DFT results

compound; space group; system; theory; conduction band minimum below the vacuum level [eV]
Ga2CS(11-20) surface; R3m; 5.3 Å slab; DFT-PBE; 4.4